DFT results

Q: What does a mean-field microkinetic model on rev-vdW-DF2 (worse than guessing on published processes) give for ABC-type thermal ALD of Ir on Ir(111) (A = IrCp(CO)2, B = O<sub>2</sub>, C = H<sub>2</sub>) (doses: 10 Pa for 2 s then 100 Pa for 10 s then 100 Pa for 10 s, with 5 s purges) (remark: this model missed its lab check; the precursor already loosens a ligand as it lands; the model has no sink for the precursor's carbon, so any that stays limits growth; self-limited growth)?
A: The net GPC (Ir, 200 °C) is 0.49 atoms/nm² and the net GPC (Ir, 300 °C) is 4.7 atoms/nm².

Task: estimate the a mean-field microkinetic model on optB88-vdW//rev-vdW-DF2 (worse than guessing on published processes) result for IrSi deposition on the Si-terminated (011) face of IrSi (indexed with b < a < c) by thermal ALD with successive exposures to IrF<sub>6</sub> and SiH<sub>2</sub>I<sub>2</sub> (doses: 10 Pa for 2 s then 100 Pa for 10 s, with 5 s purges) (remark: this model missed its lab check; depends on steps whose barriers are unknown; some by-products' volatility is assumed; saturation is unsure, as dense layers rebuild the surface; self-limited growth, off the film's composition; the amount may depend on the film's assumed reach).
Answer: net GPC (Ir, 100 °C) 5.0 atoms/nm², net GPC (Si, 100 °C) 8.4 atoms/nm², net GPC (Ir, 200 °C) 7.5 atoms/nm², net GPC (Si, 200 °C) 12 atoms/nm², net GPC (Ir, 300 °C) 15 atoms/nm² and net GPC (Si, 300 °C) 24 atoms/nm²